We ran HISS on a sheet of UO2F2 (R-3m) (1 layer) and found that its ionization potential (IP) is 11.30 eV. When W on the Mo site (W_Mo) (site 2 of 2) in beta-MgMoO4 (1 out of 4) is calculated with DFT-HSE06 (remark: doubtful), the substitution energy E_sub is -0.66 eV. When Ti3C (Immm) is calculated with DFT-r2SCAN, the density ρ is 4.413 g/cm^3, the average nearest-neighbor distance is 2.096 Å, the lattice constant a is 3.086 Å, the lattice parameter b is 4.176 Å, the lattice parameter c is 9.087 Å and the average distance between Ti and its 2 nearest neighbours is 2.098 Å. We ran DFT (LDA) on Ti on the As site (Ti_As) in enargite (Cu3AsS4) (1 out of 4) (remark: doubtful: it includes the strain energy of another functional's geometry) and found that its substitution energy E_sub is -3.35 eV. We ran N12 on the (100) surface of Sc2Cu2Sn (P4/mbm) (7.1 Å film) and found that its E_vac − EF is 3.20 eV. When Ba2Au3Zn4Ge (P-4m2) is calculated with HISS, the density of states N(E) averaged over approximately EF ± 0.4 eV is 0.366 states/eV per atom. We ran DFT-HSE06 on rhombohedral Ta2Mo3 (R-3m) and found that its calculated energy gap is 0.00 eV. When the hexagonal ScNi2Sb(10-10) surface (P63/mmc) (thickness t = 10.9 Å) is calculated with EV93, the density of states N(E) averaged over approximately EF ± 0.2 eV is 0.675 states/eV per atom.